* Pt2SiP6 [P21/c]: r²SCAN magnetization M 0.00 μB per atom
* chalcopyrite CuGaTe<sub>2</sub> [I-42d, no. 122]: r²SCAN+rVV10 magnetization M 0.00 μB per atom
* Tl<sub>2</sub>S [Cmce, no. 64]: r²SCAN+rVV10 magnetization M 0.00 μB per atom
* δ-BiB<sub>3</sub>O<sub>6</sub>: r²SCAN magnetization M 0.00 μB per atom